At the r2SCAN+D4 level, Lu2S3 [C2/m, No. 12] shows a bulk modulus of 37 GPa.
At the DFT-r2SCAN level, Sc3TiTa4C8 [C2/m, No. 12] shows a bulk modulus of 263 GPa.
According to DFT-r2SCAN, Ni8RhGa [Cmmm, No. 65] has a bulk modulus of 213 GPa.
According to DFT-r2SCAN, PbO2 [Pnma, No. 62] has a bulk modulus of 111 GPa. Experimentally, it has a bulk modulus of 225 GPa (PbCl2 type).